{"formula": "triclinic GeP4Pd2Si5", "sg": "P1", "case": "-4.5% uniaxial strain along [010], other dimensions held", "xc": "GGA-PBEsol", "energy relative to the unstrained cell [meV/atom]": 26.13, "uniaxial stress, positive in tension [GPa]": -11.32}